When the (110) face of intermetallic Ti4CoAg [P4/mmm, No. 123] (film thickness 8.3 Å) is calculated with EAM (force field), the surface energy per unit area is 1.42 J/m².
We ran HSE on the (010) face of potassium calcium tin sulfide (K2CaSn2S4) [C2/m, No. 12] (film thickness 6.0 Å) and found that its surface energy per unit area is 0.35 J/m².